Compound; Space group; System; Theory; Average nearest-neighbor distance [Å]; Distance between the top and bottom atomic planes of the slab [Å]; Shortest nearest-neighbor distance [Å]
orthorhombic GaInAsSb; #25; (100) surface plane, d_slab = 15.3 Å; PBE; 2.631; 14.18; 2.469